Calculated properties

compound  symmetry  case  functional  average outward displacement of the defect's nearest neighbors [Å]  maximum host-atom displacement [Å]
In3Ga3P5As  P3m1  neutral In vacancy (next to 4 P), 36-atom cell  DFT (PBE)  -0.325  0.365
BiSb3Se3Te3  Pm  neutral Se-on-Te antisite (next to 2 Bi and 1 Sb), 40-atom cell  PBE+D3(BJ)  -0.027  0.044
RhCd$_{2}$  P4/mmm, No. 123  neutral Rh-on-Cd antisite (Rh$_\text{Cd}$), (001)-oriented, in-plane biaxial strain of -0.8%, supercell size 24 atoms  DFT (PBEsol)  -0.128  0.329
Si$_{4}$CGe$_{3}$  Amm2, No. 38  neutral vacant Ge site (Va$_\text{Ge}$) (site 2 of 2), periodic cell with 32 atoms  DFT (PBEsol)  -0.534  1.695
Ni$_{2}$CuAl$_{3}$  Cmmm, No. 65  neutral Cu-on-Ni antisite (Cu$_\text{Ni}$), periodic cell with 24 atoms  DFT (PBEsol)  0.035  0.038
ordered Ga$_{0.5}$Al$_{0.5}$As  P3m1, No. 156  neutral vacant Al site (Va$_\text{Al}$) (site 3 of 3), periodic cell with 36 atoms  DFT (PBEsol)  -0.282  0.330
ordered W$_{0.25}$Mo$_{0.75}$Te$_{2}$  Imm2, No. 44  neutral vacant Te site (Va$_\text{Te}$) (site 2 of 4), periodic cell with 24 atoms  rVV10  -0.087  0.104
Ge$_{4}$SiC  P3m1, No. 156  neutral Si-on-C antisite (Si$_\text{C}$), periodic cell with 24 atoms  DFT (PBE)  0.345  0.345
cubic InN  -  neutral vacant N site (Va$_\text{N}$), periodic cell with 32 atoms  DFT (PBE)  -0.030  0.030
layered CoLiO2  -  neutral lithium vacancy defect (Vac_{Li}), cell size N_atoms = 28  DFT (PBEsol)  0.047  0.081
ordered W$_{0.75}$Mo$_{0.25}$STe  Pm, No. 6  neutral vacant S site (Va$_\text{S}$) (site 1 of 4), periodic cell with 24 atoms  r²SCAN+D3(BJ)  0.101  0.171
NaPd$_{3}$O$_{4}$  Pm$\bar{3}$n, No. 223  neutral vacant Pd site (Va$_\text{Pd}$), periodic cell with 32 atoms  DFT (r2SCAN)  0.053  0.095
ordered LiTa$_{0.5}$Nb$_{0.5}$O$_{3}$  R3, No. 146  neutral vacant Nb site (Va$_\text{Nb}$), periodic cell with 40 atoms  DFT (PBEsol)  0.276  0.668
calcite-type CoCO$_{3}$  -  neutral vacant Co site (Va$_\text{Co}$), periodic cell with 40 atoms  DFT (PBE)  0.190  0.232
Ga$_{3}$AsSb$_{2}$  P3m1, No. 156  neutral vacant Ga site (Va$_\text{Ga}$) (next to 4 Sb), periodic cell with 24 atoms  DFT (PBEsol)  -0.374  0.401
IrCoAl$_{4}$  P4/mmm, No. 123  neutral vacant Ir site (Va$_\text{Ir}$), periodic cell with 24 atoms  DFT (PBEsol)  -0.042  0.073